DFT results

1. F-terminated amorphous Al2O3 (7.2 F nm⁻²), reaction MoF6 → MoF5* + F*, 1.11 nm² supercell, gas pressure 10 Pa: transition-state theory on r2SCAN+rVV10 (remark: this method missed its lab check on sticking probabilities; a lower, reacted state exists; one patch of a glass that a learned potential made; the slab has a lower form) log10 of the reverse rate constant in s⁻¹ at 250 °C 11.9
2. NiSi2 film grown by thermal ALD from sequential Ni(PF3)4 and SiH3CH3 exposures, in that order, on Si-terminated NiSi2(111), doses: 10 Pa for 2 s then 100 Pa for 10 s, with 5 s purges: a mean-field microkinetic model on RPBE//rev-vdW-DF2 (worse than guessing on published processes) (remark: this model missed its lab check; saturation is unsure, as dense layers rebuild the surface; no growth of NiSi2; that may be false, as this functional puts deposition too far uphill) net Ni GPC at 400 °C 0.00 atoms/nm², net Si GPC at 400 °C 0.00 atoms/nm²
3. a-Si3N4 surface model with 4.3 NH2 sites and 4.3 NH sites per nm², etch step (*N)2(*NH)Si(NH2) + HF(g) + HF(g) → (*N)2SiF(NH2)···*NH2 + HF(g) (HF adding across the Si-N back bond (to *NH), with a second HF as the proton's relay), at the Si that starts bonded to N at 1.71, N at 1.71, N at 1.81 and N at 1.85 Å, 1.16 nm² cell: HSE06-D3(BJ)//r2SCAN+rVV10 (remark: one patch of a glass that a learned potential made; one site of one small amorphous model; the surface is metastable, as it has a lower form) computed energy gap Eg of the thin slab with its surface states prior to the reaction 4.34 eV, energy of the highest occupied state of the initial slab, referenced to vacuum -5.17 eV, vacuum-referenced lowest unoccupied eigenvalue of the slab prior to the step -0.83 eV
4. ZrSiO4 (I4_1/amd, #141), vacancy on the Zr sublattice, charge -2, atom: Zr with 7 O at 1.96 to 2.24 Å, 3.6 Å from the defect: PBEsol ΔSCF on r2SCAN geometries (remark: such values missed their lab check, which had only other elements) Zr 3d BE shift vs. pristine crystal -0.66 eV
5. isolated slab with 6 metal-atom layers built from bulk ferroelectric Pca21 HfO2 in the (001) orientation, polar direction c, strained +1.5% along both in-plane directions, no surface passivation, sides designated by the polarization of the bulk-truncated slab: r2SCAN+rVV10 (remark: not checked against measurements; the film left that phase as it relaxed, and what it became depends on the search; the k-mesh can miss a band edge) ionization potential (IP) on the positive-polarization side 7.29 eV, ionization potential of the negatively polarized surface 7.29 eV, EA (positive polar face) 3.09 eV, χ (P⁻ surface) 3.09 eV, computed bandgap (counting any surface states) 4.2 eV
6. ZrO2:Sc (Pca2₁, 6.25% cation-site substitution, 1.56% of O sites vacant for charge balance), one Zr30Sc2O63 quasi-random supercell as a single-domain (001) film, equibiaxial strain of -2%, Voigt axes set with 1 on the long axis and 3 on the polarization vector counted from the fluorite structure: r²SCAN (remark: not checked against measurements) stiffness matrix element C11 415 GPa, stiffness matrix element C22 389 GPa, stiffness matrix element C33 411 GPa, stiffness matrix element C23 148 GPa, stiffness matrix element C13 130 GPa, stiffness matrix element C12 188 GPa
7. near-interfacial oxygen vacancy in the Si4O5N2/Si(001) system, 1.9 Å into the amorphous Si4O5N2 from interface 1, total charge 0, reaction: among the atoms of Si-Si + H2O, a step that breaks Si-Si and O-H and forms Si-H and Si-H: HISS (remark: one path at one site in one model; not checked against measurements) initial-state energy, EIS, with the lone neutral site and H2O in the gas phase as the energy zero 0.72 eV, final-state energy, EFS, with the bare neutral site and H2O in the gas phase as the energy zero 0.98 eV
8. adsorbed AlBr on Mo(111): r2SCAN+rVV10//rev-vdW-DF2 (remark: the same calculation in rev-vdW-DF2 missed its lab check on binding energies; some starts fell apart, so it may be short-lived) adsorption Gibbs free energy ΔG_ads(T, p) at T = 200 °C and p = 10 Pa, harmonic approximation -3.04 eV, adsorption Gibbs free energy ΔG_ads(T, p) at T = 300 °C and p = 10 Pa, harmonic approximation -2.80 eV, adsorption Gibbs free energy ΔG_ads(T, p) at T = 400 °C and p = 10 Pa, harmonic approximation -2.55 eV
9. bare copper(111), full inhibitor layer of iodoethane (bound by EtI → C2H5* + I*), 1.48 nm² supercell, coverage of 2.7 molecules/nm²: r2SCAN+rVV10 (remark: this method missed its lab check on layers' densities and losses) mean ΔE_rxn per molecule -1.92 eV, reaction energy of putting back the most weakly held molecule -1.98 eV
10. clean (111) surface of iridium, Co atom (bonded to 7 C, and to 2 Ir of the surface) of intact adsorbed CoCp(CO)2, θ = 0.98 nm⁻²: r2SCAN on r2SCAN+rVV10 geometries (remark: partly dissociated, with a bond stretched by over 18%; at best metastable, as a reacted form is lower) Co Bader charge (ground state) 0.62 e, Bader charge on core-ionised Co, counting the hole's positive charge 0.47 e, Bader electrons gained by the adsorbate upon core-hole creation (overestimates the charge transfer) 1.04
11. Si at the Σ13 (31-40)[0001] STGB in hcp Ru, solute swapped for a Ru atom 0.9 Å from the plane of the boundary, one per 0.83 nm² of boundary area: r²SCAN (remark: this method missed its lab check) segregation energy relative to a substitutional site in bulk Ru (negative = favorable segregation) -0.42 eV
12. amorphous In-Ga-Zn oxide (In:Ga:Zn = 3:1:2), Zn atom (bonded to 4 O; 3.36 Å from the defect) at an O vacancy holding one H (charge +1; as H on metal; the missing O was bonded to 3 In; nearest metals In at 2.1 Å, In at 2.2 Å, In at 2.6 Å, Zn at 3.3 Å and Zn at 3.5 Å): r²SCAN (remark: such values missed their lab check; a learned potential made the glass) electric quadrupole interaction constant C_Q(⁶⁷Zn) 24.9 MHz, η (EFG) 0.75
13. amorphous indium gallium zinc oxide with an atomic ratio of In:Ga:Zn = 1:3:2, O atom (bonded to 3 Zn; to 1 Ga and 3 Zn without the defect; 3.46 Å from the defect) at an O vacancy (charge +2; the missing O was bonded to 1 In, 1 Ga and 1 Zn; nearest metals Zn at 2.4 Å, In at 2.9 Å, Ga at 3.2 Å, Ga at 3.3 Å and Ga at 3.4 Å): r²SCAN (remark: such values missed their lab check; a learned potential made the glass; the sign means little, as η is near 1) C_Q(¹⁷O) 2.89 MHz, η (EFG) 0.99
14. clean Si-Co-Si trilayer-terminated CoSi2(111), N atom (in H7NSi3; bonded to 3 Si, and to Si of the surface) of reacted trisilylamine (split into H7NSi3 (on Co and Si), H (on Co) and H (on Co and Si)), θ = 0.91 nm⁻²: r2SCAN on r2SCAN+rVV10 geometries (remark: other products may be lower) N Bader charge (ground state) -2.36 e, Bader charge on core-ionised N, counting the hole's positive charge -1.82 e, Bader electrons gained by the adsorbate upon core-hole creation (overestimates the charge transfer) 0.69
15. dangling bond of Si3≡C• type near the SiO2/4H-SiC(11-20) interface, 0.9 Å into the 4H-SiC from interface 2: HSE (remark: one site in one model; shallow levels aren't counted) favoured charge state with the Fermi energy at the 4H-SiC VBM 0.00 e, most stable charge state when EF lies at the CBM of 4H-SiC -1 e
16. wurtzite BeO (P63mc), interstitial Ru: HSE (remark: a lower state may be missing; this method missed its lab check on levels) PL FWHM (300 K, hole capture, initial charge +1) 0.98 eV
17. clean Si(001)-2×1, band of the symmetric Ge-H stretch of GeH3 bonded to Ge (one mode per cell) at the reacting site after the step GeH4(g) → GeH3* + H* (at neighbouring atoms of two dimers in one row (bare Si and bare Ge)), 2.4 nm² cell: r2SCAN+rVV10 (remark: not checked against measurements; this method's intensities are noisy on Si and Ge, and weak ones by twofold or more; the product may have lower forms) IR intensity per cell with the field normal to the surface 32 km/mol
18. hexagonal SiC (4H, P6₃mc) with 3.0×10²¹ Al atoms/cm³ occupying 6.25% of the C positions, periodically repeated neutral dopants, h site coordinated by 4 Si, r2SCAN lattice constants of the pristine host, site symmetry 3m, no SOC: HSE06 on r2SCAN geometries (remark: not checked against measurements; another form is close in energy, and other methods may prefer it) computed mean energy of the second-lowest minority-spin impurity band in the gap (above the valence band edge) 1.68 eV, computed bottom of the second-lowest minority-spin impurity band in the gap (above the valence band edge) 1.11 eV, computed top of the second-lowest minority-spin impurity band in the gap (above the valence band edge) 3.18 eV, filling of the second-lowest minority-spin impurity band in the gap 89 %, share on Al of the second-lowest minority-spin impurity band in the gap 22 %, projection of the second-lowest minority-spin in-gap impurity band onto the atoms adjacent to Al 33 %
19. an intermediate of the gas-phase ligand exchange ScCp3 + AlH3 → ScHCp2 + AlH2Cp, singlet, with both the old and the new bonds: PBE0-D3(BJ)//ωB97X-D3(BJ) (remark: not checked against measurements) enthalpy relative to the separated reactants at 298 K -129.9 kJ mol⁻¹
20. gas-phase abstraction Ru(Me-amd)2(CO)2 + H → Ru(CH3NC(CH2)NCH3)(Me-amd)(CO)2 + H2, Me-amd: N,N'-dimethylacetamidinate: ωB97M-V//ωB97X-D3(BJ) (remark: this method missed its lab check on activation energies) ΔH‡(298 K) relative to separated reactants on the doublet surface 31.5 kJ mol⁻¹
21. amorphous indium gallium zinc oxide with an atomic ratio of In:Ga:Zn = 4:1:1, O atom (bonded to 3 In; 2.76 Å from the defect) at an O vacancy holding two H (charge +2; as one H on metal and a hydroxyl; the missing O was bonded to 4 In; nearest metals In at 2.1 Å, In at 2.2 Å, In at 2.3 Å, In at 2.7 Å and In at 3.6 Å): r²SCAN (remark: such values missed their lab check; a learned potential made the glass; includes a lasting rearrangement of the glass) C_Q(¹⁷O) 4.55 MHz, η (EFG) 0.27
22. H-terminated Si(001)-(2×1) with one Ge atom in the nearest equivalent surface site not bonded to the reaction site, reaction H* + H* → H2(g) (recombinative desorption) at neighbouring atoms of two dimers in one row (Si-H and Si-H), 2.36 nm² slab cell: transition-state theory on HSE06-D3(BJ)//r2SCAN+rVV10 (remark: r2SCAN+rVV10 missed its lab check on barriers) log10 of k in 1/s for the activated step at a temperature of 400 °C -3.0, log10 of k in 1/s for the activated step at a temperature of 600 °C 1.0, log10 of k in 1/s for the activated step at a temperature of 800 °C 3.5, log10 of k in 1/s for the activated step at a temperature of 1000 °C 5.2
23. the gas-phase insertion CrO2Cl2 + SiH2 → CrO2(SiH2Cl)Cl: collision theory for hard spheres 5 Å across (remark: not checked against measurements; no saddle was found, and the real rate may be far lower; one step's saddle wasn't found in DFT; may be far slower at low pressure) log10 of an upper bound on the high-pressure-limit rate coefficient in cm³ molecule⁻¹ s⁻¹ at 100 °C -9.4, log10 of an upper bound on the high-pressure-limit rate coefficient in cm³ molecule⁻¹ s⁻¹ at 200 °C -9.3, log10 of an upper bound on the high-pressure-limit rate coefficient in cm³ molecule⁻¹ s⁻¹ at 300 °C -9.3, log10 of an upper bound on the high-pressure-limit rate coefficient in cm³ molecule⁻¹ s⁻¹ at 400 °C -9.2
24. a (001) superlattice of perovskite SrTiO3 and BaTiO3, 2 and 2 cation planes in turn, stress-free: r2SCAN+rVV10 (remark: not checked against measurements) energy with respect to 0.5 SrTiO3 + 0.5 BaTiO3 in their perovskite phases 16.6 meV per formula unit